- cubic AlP (F-43m), P-site As at the (111) ISF, charge 0, relative to its site in the bulk: HSE06 on r²SCAN geometries (VASP) (remark: not checked against measurements) site energy (0.4 Å from the fault's middle towards the anion face, in hexagonal stacking) -0.004 eV, site energy (2.8 Å from the fault's middle towards the cation face, in hexagonal stacking) -0.003 eV
- NH$_{2}$ at the mono-H-terminated Si(111) surface, one H per topmost Si, coverage 0.87 per nm², intact: r²SCAN+rVV10 (remark: at best metastable, as a reacted form is lower in r2SCAN+rVV10; a bond of the surface opens) deformation energy of the surface 2.33 eV, deformation energy of the adsorbate 0.08 eV, interaction energy of the deformed adsorbate and surface -3.60 eV, nonlocal dispersion term of the adsorption energy -0.11 eV, zero-point energy change on adsorption 0.17 eV, highest harmonic wavenumber of the adsorbate 3672 cm-1
- Al on Hf's site in a stack of amorphous HfO$_{2}$ between TiN(001) electrodes with 5.2 more O per nm², 3.1 Å from the electrode's outer plane at interface 1, in the amorphous HfO2, at a site bonded to 1 N + 7 O, 8.6×10¹³ per cm²: DFT (PBEsol) (remark: one site in one model; the defect moves or rebonds away from this site) number of Bader electrons that the electrode gains from the defect -0.25, Bader charge of the Al atom 2.54 e
- clean TiN(100) vs. a-SiO$_{2}$ with 4.1 OH/nm², initial uptake of bis(ethylbenzene)molybdenum after the inhibitor butanethiol (100 Pa; a layer with a one-molecule gap in each cell wherever it stays), precursor at 10 Pa: transition-state theory on rev-vdW-DF2//r²SCAN+rVV10 (no better than guessing on published processes) (remark: this method missed its lab check on sticking probabilities; first steps on ideal surfaces, not a film's selectivity; one patch of a glass that a learned potential made; the limits are for a further step that takes 1 s or no time; the slab has a lower form; this approach missed its lab check on selectivity; uptake on SiO2 is rough; uptake on TiN(100) is rough) lower limit of log10 of the uptake rate on TiN(100) over that on SiO2 (150 °C) -34.3, lower limit of log10 of the uptake rate on TiN(100) over that on SiO2 (250 °C) -27.8, lower limit of log10 of the uptake rate on TiN(100) over that on SiO2 (350 °C) -23.3, upper limit of log10 of the uptake rate on TiN(100) over that on SiO2 (150 °C) -32.0, upper limit of log10 of the uptake rate on TiN(100) over that on SiO2 (250 °C) -23.2, upper limit of log10 of the uptake rate on TiN(100) over that on SiO2 (350 °C) -17.3
- gas-phase reaction ZrCp(NMe2)3 + NH3 → ZrCp(NH2)(NMe2)2 + HNMe2: CCSD(T)//PBE0-D3(BJ) (remark: not checked against measurements; the barrier from the reactants' complex may be much higher) activation enthalpy at 298 K (one step, from separated reactants) 22.4 kJ/mol
- gas-phase RhH homolysis to Rh and H: B2GP-PLYP-D3(BJ)//ωB97X-D3(BJ) (remark: not checked against measurements; a ground state's spin is unsure; an atom's spin-orbit lowering may be too small) bond dissociation energy at 0 K 2.76 eV
- AlSb (F-43m), P on Sb's site at the intrinsic stacking fault on (111), charge 0: HSE06 on r²SCAN geometries (VASP) (remark: not checked against measurements) segregation energy (on the site nearest the fault plane, negative if bound) 0.017 eV, segregation energy (on the lowest site near the fault, negative if bound) 0.005 eV
- m-HfO$_{2}$, ruthenium in an interstitial position ($\mathrm{Ru_{i}}$), charge +2, spin 1, about Ci symmetry, nucleus: Hf with 7 O at 2.03 to 2.23 Å, 3.8 Å from the atom with the most spin, mean of 2 alike: hybrid DFT (HSE06) (remark: hardly checked against measurements for such a metal; the ground state is unsure; the isotropic part lacks core polarization) isotropic ¹⁷⁷Hf hyperfine coupling a 3.80 MHz, axial ¹⁷⁷Hf hyperfine coupling b (A∥ = a + 2b) 0.41 MHz